First-principles data

Sn2SiGe (space group Imm2)
functional: HSE06
energy relative to the composition-weighted average of SnGe and SnSi in their P-6m2 forms: 3.503 meV/atom